Simulation summary

Q: What does HSE06 hybrid DFT give for ZnHgCdTe3 (Imm2)?
A: The computed band-gap energy is 1.1 eV.

Task: estimate the rMS-RPBEl result for Ag2InBS4 (I-4) (+2% biaxial strain in the (001) plane).
Answer: atomic volume 21 Å³/atom

Q: What does HISS give for Ta2Si (P-3m1) (-2% equibiaxial strain in (10-10))?
A: The DOS within ~0.2 eV of E_F is 0.224 states/eV per atom, the mean Fermi speed is 5.657 10⁵ m/s, the total energy per atom referenced to zero strain is 5.655 meV per atom and the avg. in-plane stress (+ = tension) is -3.212 GPa.

Task: estimate the r2SCAN meta-GGA result for TaIr2Ga (I4/mmm).
Answer: mass density 17.60 g/cm^3, average distance from each atom to its closest neighbor 2.734 Å, a 4.021 Å, lattice parameter c 7.413 Å and average distance from the Ta site to its 12 nearest neighbors 2.771 Å